Calculated properties

formula	space group	method	V/N [Å3/atom]
orthorhombic ScTaO₄	Cmc2₁, no. 36	MACE-MPA-0 (machine-learned potential)	13.0
monoclinic InAl₃P₄	Cm, no. 8	DFT (PBE)	22.1
Sc3Al2InN6	Cm	r2SCAN meta-GGA	10.8
rhombohedral BiAlO3	R3c	SevenNet-l3i5+D3(BJ) (machine-learned potential)	11.0